First-principles data

We ran r²SCAN on RbKSiF6 (P4/nmm) and found that its r2SCAN-calculated ε_inf is 1.88.